Calculated properties

Formula  Space group  Case  Method  Remark  Result  measured
Cd2Ge3O8  C2/m  -2.4% uniaxial strain along [100]  DFT (r2SCAN)  doubtful  hole mass (harmonic mean over directions) 1.825 m_e  -
Mn3Si  P63/mmc  on the lattice of Mn3Ge  hybrid DFT (HSE06)  -  calculated band gap 0.00 eV  unstrained Mn3Si (Fm-3m): band gap = 0 eV (metallic, no gap)
ordered AlP0.625As0.375  No. 38  on the lattice of Al8P5Sb3  DFT (PBEsol)  -  hole mass (harmonic mean over directions) 0.301 m_e; shear modulus (Hill average) 41.48 GPa; Young's modulus (Hill average) 98.89 GPa; Poisson's ratio (Hill average) 0.192; longitudinal speed of sound in a polycrystal 6.418 km/s  -
F8 Nb1 Tl1  No. 38  on the lattice of ScNbF8  DD-r2SCANH  -  calculated band gap 6.02 eV  -